Computed values

formula, case, functional, remark, neutral OH removal energy at frozen geometry [eV]
"initially bare amorphous HfO2, then with 2.5 HF per nm² added", "recoil ejection of OH from the surface, COM kick to OH along the outward normal, 3 O-Hf bonds to slab, group's O at depth 1.76 Å from topmost atom, A_cell = 1.19 nm², T = 0 K", DFT-r2SCAN, not checked against measurements; a learned potential made the glass, 6.33